Computed values

Calculations on a free-standing Hf0.5Zr0.5O2 slab (parent phase: polar orthorhombic Pca21, orientation: (001), cation layers: 2) (polar axis c, Hf and Zr in alternate planes, 1×2 cell, with 1 × (O²⁻ added on the positive face and O²⁻ taken off on the negative face) per 53 Å² cell, faces named by its polarization as cut) with one-shot HSE06 on r2SCAN+rVV10 orbitals and geometries (remark: not checked against measurements; the film left that phase as it relaxed, and what it became depends on the search; the k-mesh can miss a band edge) yield an ionisation energy of the positively polarised face of 9.07 eV, an IP on the negative side of the polarization of 9.07 eV, a depth of the conduction band minimum below the vacuum level of the positive polar face of 3.54 eV, an electron affinity χ of the negatively poled surface of 3.54 eV and a calculated energy band gap (counting any surface states) of 5.53 eV. Calculations on a free-standing (-111) film of 8 cation layers cut from monoclinic (P21/c) HfO2 (with 4 H2O taken up on each face per 44 Å² cell) with r2SCAN+rVV10 (remark: not checked against measurements; some molecules are loosely bound and turn easily; sensitive to the arrangement of H; the k-mesh can miss a band edge) yield an ionisation energy (mean of both faces) of 5.49 eV, an E_vac − E_CBM averaged over both faces of 0.89 eV and a calculated energy band gap (counting any surface states) of 4.60 eV. Calculations on a substrate-free ZrO2 film 8 cation layers thick, cut parallel to the (201) plane of the antipolar Pbca crystal (reference cell for hkl: 10.1 × 5.3 × 5.1 Å, adsorbate loading per face: 3 H2O per 75 Å²) with r2SCAN+rVV10 (remark: the same calculation in HSE06 missed its lab check; sensitive to the arrangement of H; the k-mesh can miss a band edge) yield a depth of the bulk valence band maximum below the average of the two surface vacuum levels of 6.80 eV.